{"compound": "monoclinic HfIrNi", "space_group": "P2_1/m, #11", "method": "r²SCAN+rVV10", "mean atomic volume [Å3/atom]": 15}
{"compound": "BaGeAs2", "space_group": "I-42d", "method": "GAM", "remark": "doubtful: the gap is so narrow that the bands may be inverted", "average electron effective mass [m_e]": 0.34}
{"compound": "CeNi2As2", "space_group": "P4/nmm", "method": "HSE06", "remark": "doubtful: it includes the strain energy of another functional's geometry", "heat of formation [eV/atom]": -0.9}
{"compound": "Rb2KTcO4", "space_group": "I-4", "system": "(100) surface, 9.5 Å film", "method": "WC", "electron affinity (EA) [eV]": 2.5}